Crystal	Case	Method	Remark	Result
isolated neutral Hg–Tl atom pair	energies in the center-of-mass system, classical scattering by the repulsive branch of the lowest state identified	scalar-relativistic r2SCAN	not checked against measurements	momentum-transfer cross section (at 100 eV) 6.30 Å²; momentum-transfer cross section (at 300 eV) 4.18 Å²; momentum-transfer cross section (at 1000 eV) 2.45 Å²; momentum-transfer cross section (at 3000 eV) 1.41 Å²
isolated neutral As–Hf atom pair	energies in the center-of-mass system, classical scattering by the repulsive branch of the lowest state identified	scalar-relativistic LDA	not checked against measurements	momentum-transfer cross section (at 100 eV) 4.60 Å²; momentum-transfer cross section (at 300 eV) 2.95 Å²; momentum-transfer cross section (at 1000 eV) 1.67 Å²; momentum-transfer cross section (at 3000 eV) 0.940 Å²
an isolated pair of neutral H and Hf atoms	lowest electronic state found, classical scattering by the repulsive part of the potential, by centre-of-mass energy	scalar-relativistic ωB97M-V	not checked against measurements	momentum-transfer cross section (at 100 eV) 1.17 Å²; momentum-transfer cross section (at 300 eV) 0.569 Å²; momentum-transfer cross section (at 1000 eV) 0.222 Å²; momentum-transfer cross section (at 3000 eV) 0.0821 Å²
isolated neutral Ag–La atom pair	energies in the center-of-mass system, classical scattering by the repulsive branch of the lowest state identified	scalar-relativistic MP2	not checked against measurements; less sure, as one determinant describes the pair poorly	momentum-transfer cross section (at 100 eV) 5.31 Å²; momentum-transfer cross section (at 300 eV) 3.50 Å²; momentum-transfer cross section (at 1000 eV) 2.04 Å²
an isolated pair of neutral C and Mg atoms	lowest electronic state found, classical scattering by the repulsive part of the potential, by centre-of-mass energy	scalar-relativistic MP2	not checked against measurements	momentum-transfer cross section (at 100 eV) 1.69 Å²; momentum-transfer cross section (at 300 eV) 0.830 Å²; momentum-transfer cross section (at 1000 eV) 0.339 Å²; momentum-transfer cross section (at 3000 eV) 0.116 Å²
isolated neutral Li–In atom pair	energies in the center-of-mass system, classical scattering by the repulsive branch of the lowest state identified	scalar-relativistic MP2	not checked against measurements	momentum-transfer cross section (at 100 eV) 2.17 Å²; momentum-transfer cross section (at 300 eV) 1.12 Å²; momentum-transfer cross section (at 1000 eV) 0.472 Å²; momentum-transfer cross section (at 3000 eV) 0.189 Å²
isolated neutral Rh–Pt atom pair	energies in the center-of-mass system, classical scattering by the repulsive branch of the lowest state identified	scalar-relativistic CCSD(T)	not checked against measurements	momentum-transfer cross section (at 100 eV) 5.09 Å²
isolated neutral Si–Cd atom pair	energies in the center-of-mass system, classical scattering by the repulsive branch of the lowest state identified	scalar-relativistic LDA	not checked against measurements	momentum-transfer cross section (at 100 eV) 3.73 Å²; momentum-transfer cross section (at 300 eV) 2.31 Å²; momentum-transfer cross section (at 1000 eV) 1.18 Å²; momentum-transfer cross section (at 3000 eV) 0.565 Å²